MgTi2Nb (space group #123), Zr dopant on a Ti site, sublattice concentration 1/16 / HISS / near-Fermi-level density of states (DOS, window half-width ≈ 0.4 eV): 0.900 states/eV per atom
La3Cu4Zn7 (space group #12) / DFT (r2SCAN) / lattice parameter a: 15.66 Å / length of lattice vector b: 4.373 Å / unit cell dimension c: 8.902 Å